DFT results

FeRhCu2 (I-4m2) / MACE-MPA-0 (machine-learned potential) / G_Hill: 60.06 GPa / Young's modulus (Voigt–Reuss–Hill average): 161.3 GPa / single-crystal elastic constant C11: 215.2 GPa / single-crystal elastic constant C12: 144.1 GPa / single-crystal elastic constant C13: 151.3 GPa / single-crystal elastic constant C33: 213.2 GPa
HfZrW2C4 (C2/m) / PET-MAD-S 1.6 (machine-learned potential) / G_Hill: 158.7 GPa / Young's modulus (Voigt–Reuss–Hill average): 398.9 GPa / Hill-averaged Poisson ratio: 0.257 / vL (polycrystal): 6.229 km s⁻¹ / polycrystalline transverse sound velocity: 3.565 km s⁻¹ / Debye temperature derived from elastic moduli: 524.0 K
Sc2CuGa3 (P3m1) / PET-OMAD-S (machine-learned potential) / G_Hill: 62.83 GPa / Young's modulus (Voigt–Reuss–Hill average): 152.4 GPa / single-crystal elastic constant C11: 180.2 GPa / single-crystal elastic constant C12: 67.86 GPa / single-crystal elastic constant C13: 41.20 GPa / single-crystal elastic constant C33: 144.3 GPa
Ga6SbAs5 (P31m) / PBEsol / G_Hill: 38.61 GPa / Young's modulus (Voigt–Reuss–Hill average): 97.16 GPa / single-crystal elastic constant C11: 124.0 GPa / single-crystal elastic constant C12: 44.68 GPa / single-crystal elastic constant C13: 30.07 GPa / single-crystal elastic constant C33: 145.3 GPa